First-principles data

formula  functional  remark  result
one vanadium atom on an unsupported 1H-phase TaS2 monolayer with one sulfur vacancy on the upper side  RPBE on rev-vdW-DF2 geometries  the same calculation in r2SCAN+rVV10 missed its lab check  energy relative to the free atom (at the transition state for passing through) -2.00 eV; energy relative to an adatom on the pristine sheet (at the transition state for passing through) 2.63 eV
one Ta atom on free-standing monolayer 1T-PtS2 with one S vacancy in the upper face  rev-vdW-DF2 on r²SCAN+rVV10 geometries  the same calculation in r2SCAN+rVV10 missed its lab check; may not be converged  energy relative to the free atom (at the transition state for passing through) -4.22 eV